Simulation summary

r2SCAN with semicore states predicts that a Ga atom (bonded to 5 O at 1.85 to 2.05 Å) in amorphous InGaZnO_x (In/Ga/Zn molar ratio 4/1/1) (pristine, quenched model 4) (remark: such values missed their lab check; a learned potential made the glass; the sign means little, as η is near 1) has a ⁷¹Ga NMR quadrupolar coupling parameter C_Q of 15.8 MHz.
PBEsol on HSE06 geometries predicts that a vacancy of Ga next to a vacancy of O in β-Ga2O3 [C2/m] (charge 0, spin 1/2, on the Ga site with 4 O at a mean 1.84 Å and the O site with 3 Ga at a mean 1.91 Å, about Cs symmetry, nucleus: Ga with 6 O at 1.96 to 2.03 Å, part of the defect, 3.67 Å from the atom with the most spin) has a ⁶⁹Ga quadrupolar coupling constant C_Q of 18.0 MHz and a spin density integrated over the atom's Voronoi cell of -0.001 electrons.
RPBE//r2SCAN+rVV10 predicts that the reaction H* + H* → H2(g) (recombinative desorption; both atoms leave one Ge atom) with both atoms from the first of two neighbouring top atoms that aren't dimerised (GeH-H and GeH-H) on H-covered Si(001)-2×1, with its top layer of Ge (surface supercell of 2.36 nm²) (remark: not checked against measurements; includes a rearrangement after desorption) has an energy needed to release the adsorbed product into the gas phase of -0.49 eV.
LAK on r2SCAN geometries gives a Ga atom (neighbours O at 1.83, 1.88, 1.89 and 2.00 Å; nearest metal Ga at 2.93 Å; 2.23 Å from the defect) at an O vacancy (charge +1; the missing O was bonded to 1 In and 2 Ga; nearest metals Ga at 1.7 Å, Ga at 2.2 Å, In at 2.5 Å, Ga at 3.1 Å and Ga at 3.4 Å) in amorphous InGaZnO_x (In/Ga/Zn molar ratio 1/4/1) (remark: not checked against measurements; a learned potential made the glass; the isotropic part lacks core polarization; this form is never the stable one in HSE06) an isotropic hyperfine coupling a_iso of gallium-69 of 73.0 MHz, a smallest-magnitude principal value of the ⁶⁹Ga hyperfine tensor of 64.0 MHz, an intermediate-magnitude principal value of the ⁶⁹Ga hyperfine tensor of 65.0 MHz and a ⁶⁹Ga hyperfine principal value (largest in magnitude) of 91.0 MHz.